Calculated properties

Compound  Space group  Case  Method  Remark  Result
scandium trialuminide  Pm-3m  interstitial H atom  RPBE  not checked against measurements  formation energy relative to the most stable H site in the extreme Al-rich limit, where a native defect has zero formation energy 0.12 eV
gaseous Ti(CF3)4  -  name: tetrakis(trifluoromethyl)titanium  binary-encounter-Bethe (BEB) theory on G0W0 levels//ωB97X-D3(BJ)  not checked against measurements  σ_ion (total, electron impact, 200 eV) 21.2 Å²; σ_ion (total, electron impact, 500 eV) 14.2 Å²; σ_ion (total, electron impact, 1000 eV) 9.10 Å²
cadmium(II) telluride  -  substitutional Rh impurity at the Cd site  HSE06  -  luminescence band width at 300 K for capture of a hole by the defect with charge -1 0.27 eV
a-InGaZnO (In:Ga:Zn = 2:1:3)  -  O atom (bonded to 1 In and 3 Zn; 3.07 Å from the defect) at an O vacancy holding two H (charge +2; as one H on metal and a hydroxyl; the missing O was bonded to 3 In and 1 Zn; nearest metals In at 2.0 Å, Zn at 2.3 Å, In at 2.4 Å, In at 2.8 Å and Zn at 2.8 Å)  r²SCAN  such values missed their lab check; a learned potential made the glass  oxygen-17 quadrupolar coupling C_Q 2.15 MHz; quadrupolar asymmetry parameter ηQ 0.88
nickel monoaluminide  Pm-3m  F-O pair (both atoms off-center substitutionals on Ni sites), CsCl-type, supercell with 108 lattice sites  r²SCAN  the two sharing one site, which wasn't tried, may be lower  F–O distance in the lowest-energy configuration found 2.57 Å
the reaction HfCp2* → Hf(Cp)* + (Cp)* on Hf/N-terminated HfN(100)  -  -  harmonic transition-state theory on rev-vdW-DF2  this method missed its lab check on barriers; DFT didn't follow the whole path  log10 kf(200 °C) in s⁻¹ 3.2; log10 kf(300 °C) in s⁻¹ 5.1; log10 kf(400 °C) in s⁻¹ 6.4; log10 of the site-normalized backward rate constant in s⁻¹ at unit coverages, 300 °C 6.0
α-quartz silicon(IV) oxide  P3221  substitutional P impurity at the Si site neighboring an interstitial H atom, total magnetic moment 1 μB for q = -1 and 0 μB for q = -2, metastable configuration at q = -2  HSE06  one charge is never the lowest (negative U); the pair isn't bound at some charges  configuration-coordinate difference ΔQ between the q = -1 and q = -2 equilibrium geometries 6.06 amu^½ Å; peak atomic displacement for the -1/-2 charge-state pair 0.81 Å
rhombohedral LaAlO3  R-3c  Mo on Al's site  HSE06  -  maximum stable charge state 3 e; lowest value of q among the stable charge states -1 e